transition-state theory on r2SCAN+rVV10 predicts that the reaction C7H18NO3Si* + H* → C7H19NO3Si at a full inhibitor layer of (3-aminopropyl)triethoxysilane (bound by APTES + H* → SiC7H18NO2* + C2H6O; 0.9 per nm²) on a-Al2O3 with an OH site density of 7.2 sites/nm² (1.11 nm² cell) (remark: this method missed its lab check on layers' densities and losses; one patch of a glass that a learned potential made; the slab has a lower form) has a base-10 logarithm of the per-site net rate in s⁻¹ at 150 °C, assuming no competing reactions of -9.5, a base-10 logarithm of the per-site net rate in s⁻¹ at 250 °C, assuming no competing reactions of -3.7, a base-10 logarithm of the per-site net rate in s⁻¹ at 350 °C, assuming no competing reactions of 0.3 and a base-10 logarithm of the per-site net rate in s⁻¹ at 450 °C, assuming no competing reactions of 3.1.
transition-state theory on rev-vdW-DF2//r2SCAN+rVV10 gives triethylaluminium adsorbed on a full inhibitor layer of aniline (bound by aniline → C6H6N* + ½ H2; 2.7 per nm²) on clean tungsten (110) surface (1.48 nm² cell) (remark: not checked against measurements; with estimated vibrations) an Arrhenius E_des for intact molecular desorption at 250 °C of 1.17 eV, a log10 of the rate coefficient for molecular desorption in s⁻¹ at 150 °C of 6.5, a log10 of the rate coefficient for molecular desorption in s⁻¹ at 250 °C of 9.2 and a log10 of the rate coefficient for molecular desorption in s⁻¹ at 350 °C of 11.0.
transition-state theory on ωB97M-V//r2SCAN+rVV10 predicts that the reaction O-[C10H23Si]* + Hf(NMe2)4 → O-Hf(NMe2)3* + [C10H23Si]NMe2 (Hf(NMe2)4 = tetrakis(dimethylamido)hafnium) at a full inhibitor layer of (dimethylamino)dimethyl(octyl)silane (bound by SiMe2(nOct)(NMe2) + H* → SiC10H23* + C2H7N; 2.8 per nm²), less one molecule per cell, on a-SiO2 with an OH site density of 4.1 sites/nm² (1.45 nm² cell, gas at 10 Pa) (remark: not checked against measurements; a higher saddle may lie on the way; an unconfirmed saddle; one patch of a glass that a learned potential made; other bonds change too; the reference layer relaxed to a lower form; the separated products may be too high; the slab has a lower form; with estimated vibrations) has a base-10 logarithm of the per-site net rate in s⁻¹ at 150 °C, assuming no competing reactions of -24.7, a base-10 logarithm of the per-site net rate in s⁻¹ at 250 °C, assuming no competing reactions of -21.2 and a base-10 logarithm of the per-site net rate in s⁻¹ at 350 °C, assuming no competing reactions of -18.8.
HSE06-D3(BJ)//r2SCAN+rVV10 predicts that the reaction Cl* + MoF6 → F* + MoF5Cl on β-Si3N4(0001) terminated with 6.0 Cl/nm² and 6.0 NH/nm² (1.50 nm² cell) (remark: not checked against measurements) has a reaction energy before product desorption, relative to the separated reactants of -0.67 eV, a ΔE_r for non-interacting reactants going to non-interacting products of -0.26 eV and a gaseous product desorption energy of 0.41 eV.
transition-state theory on optB88-vdW//r2SCAN+rVV10 gives the reaction C6H9* + H2O → BuCCH + OH* at a full inhibitor layer of 1-hexyne (bound by BuCCH → C6H9* + ½ H2; 6.1 per nm²) on clean copper (111) surface (1.48 nm² cell, gas at 10 Pa) (remark: r2SCAN+rVV10 missed its lab check on layers' densities and losses; includes a rearrangement of the surface) an Arrhenius activation energy referenced to the adsorbed state at 250 °C of 0.77 eV and a common logarithm of the forward reaction rate coefficient (per second, from the adsorbed state) at 250 °C of 3.5.
transition-state theory on rev-vdW-DF2//r2SCAN+rVV10 predicts that the reaction Hf(NMe2)4 → C8H23HfN4* + H* (by C-H scission; Hf(NMe2)4 = tetrakis(dimethylamido)hafnium) at a full inhibitor layer of 1,3-diisopropylimidazol-2-ylidene (bound by IiPr → C9H15N2* + ½ H2; 1.9 per nm²), less one molecule per cell, on clean ruthenium (0001) surface (1.57 nm² cell, gas at 10 Pa) (remark: not checked against measurements; from a constrained structure, not a true saddle; the top may be a constrained point on the way into the layer; with estimated vibrations) has an Arrhenius activation energy referenced to the adsorbed state at 250 °C of 0.26 eV, a common logarithm of the forward reaction rate coefficient (per second, from the adsorbed state) at 250 °C of 6.5, a log10(k_−1/s⁻¹) for the reverse step at 250 °C of 3.2 and a log10 of the fraction of impinging molecules that react at 250 °C of -4.4.
transition-state theory on r2SCAN+rVV10 gives the reaction O-H* + HfCp(OMe)3 → O-Hf(C5H5)(OMe)2* + MeOH (HfCp(OMe)3 = (cyclopentadienyl)trimethoxohafnium) at a full inhibitor layer of acetic acid (bound by AcOH + OH* → C2H3O2* + H2O; 6.7 per nm²), less one molecule per cell, on a-HfO2 with an OH site density of 6.7 sites/nm² (1.19 nm² cell, gas at 10 Pa) (remark: not checked against measurements; a spectator ligand has slipped on or left its metal; an unconfirmed saddle; one patch of a glass that a learned potential made; other bonds change too; with estimated vibrations) a base-10 logarithm of the per-site net rate in s⁻¹ at 150 °C, assuming no competing reactions of -3.6, a base-10 logarithm of the per-site net rate in s⁻¹ at 250 °C, assuming no competing reactions of -4.3 and a base-10 logarithm of the per-site net rate in s⁻¹ at 350 °C, assuming no competing reactions of -4.8.
transition-state theory on optB88-vdW//r2SCAN+rVV10 predicts that the reaction Si(nPr)Cl3 → SiC3H7Cl2* + Cl* (Si(nPr)Cl3 = trichloro(propyl)silane) on clean TiN(100) surface (1.16 nm² cell, gas at 10 Pa) (remark: r2SCAN+rVV10 missed its lab check on sticking probabilities; its electronic state is in doubt) has a common logarithm of the forward reaction rate coefficient (per second, from the adsorbed state) at 250 °C of 2.1, a log10(k_−1/s⁻¹) for the reverse step at 250 °C of -5.8 and a log10 of the fraction of impinging molecules that react at 250 °C of -0.4.
r2SCAN+rVV10 gives the reaction C6H5S* + H2 → PhSH + H* at a full inhibitor layer of benzenethiol (bound by PhSH → C6H5S* + ½ H2; 2.0 per nm²) on bare Mo(110) (1.54 nm² cell) (remark: this method missed its lab check on layers' densities and losses) a ΔE_r for non-interacting reactants going to non-interacting products of 4.03 eV.
optB88-vdW//r2SCAN+rVV10 gives the reaction Ru(PhEt)* + H2 → RuH(PhEt)* + H* (with that H on an atom that held the fragment) on amorphous WO3 with 4.1 OH per nm² (a model of tungsten's native oxide), carrying the product of Ru(PhEt)(Et-chd) → Ru(PhEt)* + Et-chd (1.46 nm² cell) (remark: not checked against measurements; its electronic state is in doubt; one patch of a glass that a learned potential made; the precursor's own reaction is doubtful) a reaction energy before product desorption, relative to the separated reactants of -0.19 eV.
optB88-vdW//r2SCAN+rVV10 gives the reaction MoO2Cl2 → MoO2Cl* + Cl* at a full inhibitor layer of acetic acid (bound by AcOH → C2H3O2* + ½ H2; 7.2 per nm²) on bare Pt(111) (1.67 nm² cell) (remark: not checked against measurements; includes a rearrangement of the surface; the inhibitors move aside, over an unknown barrier) a reaction energy before product desorption, relative to the separated reactants of -0.66 eV.
r2SCAN+rVV10 predicts that MoCl5 adsorbed on a full inhibitor layer of (dimethylamino)trimethylsilane (bound by SiMe3(NMe2) → SiC5H14N* + ½ H2; 1.9 per nm²), less one molecule per cell, on bare cubic TaN(100), distorted (1.54 nm² cell) (remark: its electronic state is in doubt; the ideal slab's distortion is peculiar to this cell) has a shortest chlorine–tantalum distance, from the molecule to the surface of 2.42 Å, a z-position of the precursor Mo relative to the top heavy atom of the undisturbed layer of -2.8 Å and a total Bader charge of the adsorbed molecule of -1.85 e.
transition-state theory on HSE06-D3(BJ)//r2SCAN+rVV10 gives the reaction [C4H9S]* + Ru(EtCp)2 → EtCp* + [C4H9S]Ru(EtCp) (Ru(EtCp)2 = bis(ethylcyclopentadienyl)ruthenium) at a full inhibitor layer of butanethiol (bound by BuSH + OH* → C4H9S* + H2O; 5.5 per nm²) on hydroxylated wz-ZnO(0001) slab with a bridging OH surface density of 5.6 nm⁻² (1.44 nm² cell, gas at 10 Pa) (remark: not checked against measurements; from a constrained structure, not a true saddle; the final products' energy is unknown; the polar slab has an unscreened field; with estimated vibrations) a base-10 logarithm of the per-site net rate in s⁻¹ at 150 °C, assuming no competing reactions of -99.9, a base-10 logarithm of the per-site net rate in s⁻¹ at 250 °C, assuming no competing reactions of -81.0 and a base-10 logarithm of the per-site net rate in s⁻¹ at 350 °C, assuming no competing reactions of -68.1.
r2SCAN+rVV10 predicts that a full inhibitor layer of aniline (bound by aniline + OH* → C6H6N* + H2O) on GaN(0001) with every outermost Ga atom capped, 75% by OH and 25% by H2O (1.05 nm² cell, 2.9 molecules per nm²) (remark: sensitive to the site; some protons have moved; the slab has a lower form; this layer may not form) has a largest pinhole diameter after desorption of the least strongly bound molecule of 5.5 Å, a fraction of surface area covered by the molecules' vdW spheres of 0.71, a largest opening diameter of 3.7 Å and a mean molecular height above the surface, measured to the topmost atom of 5.0 Å.
transition-state theory on optB88-vdW//r2SCAN+rVV10 gives H2 adsorbed on monoclinic ZrO2(-111) terminated by 4.5 bridging OH per nm² and carrying the product of the step O-H* + MoOF4 → O-MoOF3* + HF (1.33 nm² cell, gas at 10 Pa) (remark: not checked against measurements; includes a rearrangement of the surface) a log10 of the equilibrium site occupancy (fraction of sites) by the intact molecule at 250 °C, neglecting reactions of -9.2.
transition-state theory on HSE06-D3(BJ)//r2SCAN+rVV10 gives HfCl4 adsorbed on a full inhibitor layer of (dimethylamino)trimethylsilane (bound by SiMe3(NMe2) + H* → SiC3H9* + C2H7N; 3.4 per nm²), less one molecule per cell, on OH/H-terminated Si(100)-(2×1) (one of each per dimer, all OH on the same side of the dimer row) (1.18 nm² cell, gas at 10 Pa) (remark: not checked against measurements; with estimated vibrations) a log10 of the equilibrium site occupancy (fraction of sites) by the intact molecule at 250 °C, neglecting reactions of -3.2.